r2SCAN run on cubic Cu [Fm-3m, cubic], interstitial C paired with Si substituting for Cu, 108-atom host supercell (remark: not checked against measurements) finished: binding energy of the lowest-energy configuration found (positive = attractive) = 0.081 eV
PBEsol on rescaled r2SCAN geometries run on Al [Fm-3m], Si-N pair (Si on Al's site and interstitial N), 108-site supercell (remark: not checked against measurements; takes r2SCAN's k-mesh correction, which is too large for this functional) finished: binding energy of the lowest-energy configuration found (positive = attractive) = 0.041 eV
RPBE on r2SCAN+rVV10 geometries run on free-standing defect-free graphene with one Cr adatom, at 4% biaxial tensile strain (remark: the same calculation in r2SCAN+rVV10 missed its lab check) finished: −ΔE_ads at the most stable site, relative to the free atom = 0.14 eV, ΔETS for atom permeation, referenced to the gas-phase atom = 6.25 eV
PBEsol on rescaled r2SCAN geometries run on tetragonal Al2Cu [I4/mcm, tetragonal], pair of carbon and nitrogen interstitials, θ phase, 96-atom host supercell, pair separation 2.78 Å, 2 common host neighbors, C coordinated by 4 Al and N by 4 Al (remark: not checked against measurements) finished: pair binding energy (positive when binding is favorable) = -0.554 eV
RPBE on r2SCAN+rVV10 geometries run on single Ru atom on freestanding pristine monolayer 1H-WS2 (remark: the same calculation in r2SCAN+rVV10 missed its lab check) finished: −ΔE_ads at the most stable site, relative to the free atom = 1.93 eV, ΔETS for atom permeation, referenced to the gas-phase atom = 2.49 eV